DFT results

Crystal	Symmetry	Case	Functional	Result
GaAl2N3	Cmc2_1	+1.5% shear deformation between [010] and [100]	DFT (PBEsol)	directionally averaged hole effective mass (harmonic mean) 0.689 m_e; strain energy 0.886 meV/atom; τ_shear 1.754 GPa
LaAgZn	P-6m2	+2% uniaxial strain along [11-20], other dimensions held	DFT (PBE)	theoretical energy band gap 0.00 eV
RuIr2NbO8	Cmm2	ε_[001] = -0.8%, uniaxial	DFT (PBE)	maximum first-shell bond length around ruthenium 2.010 angstrom; average transverse strain 0.314 %
TaSiC2	P3m1	-	PET-MAD-S 1.6 (machine-learned potential)	Voigt–Reuss–Hill shear modulus 115.5 GPa; Young's modulus (Voigt–Reuss–Hill average) 293.4 GPa; elastic tensor component C11 382.9 GPa; elastic tensor component C12 103.5 GPa; elastic tensor component C13 126.6 GPa; elastic tensor component C33 442.2 GPa